DFT results

Calculations on IrAl₃ (P3̄m1) with WC yield a DOS near EF (about ±0.2 eV) of 0.410 states/eV per atom.

With DFT (PBEsol), we obtain for Ta₂VC₃ (P3̄m1) a DOS near EF (about ±0.2 eV) of 0.390 states/eV per atom, a polycrystalline shear modulus in the Voigt-Reuss-Hill approximation of 218.8 GPa, a VRH-averaged elastic modulus E of 537.8 GPa, a c11 of 611.5 GPa, a c12 of 166.3 GPa and a c13 of 215.7 GPa.

Calculations on Ru₂RhAl₃ (Cmmm) with DFT (PBEsol) yield a DOS near EF (about ±0.2 eV) of 0.661 states/eV per atom.

With hybrid DFT (HSE06), we obtain for CaNi₂AgZn₂ (P3̄m1) a DOS near EF (about ±0.2 eV) of 0.364 states/eV per atom, a polycrystalline shear modulus in the Voigt-Reuss-Hill approximation of 26.72 GPa, a VRH-averaged elastic modulus E of 70.85 GPa, a c11 of 133.9 GPa, a c12 of 74.43 GPa and a c13 of 46.70 GPa.